We ran BEEF-vdW on a slab cut parallel to the (001) plane of NaSbS<sub>2</sub> (thickness ~11 Å, Tl replacing the outermost Na atoms) and found that its E<sub>vac</sub> − E<sub>VBM</sub> is 4.35 eV.